- Mg2Mn2C3 (space group C2/m): r²SCAN density 4.10 g/cm³, energy above competing phases 196 meV/atom, cohesive energy 4.51 eV/atom, states at Fermi level 0.31 per eV per atom
- Mn2SnSiO6 (space group P-1): r2SCAN+U+rVV10 formation energy -2.29 eV/atom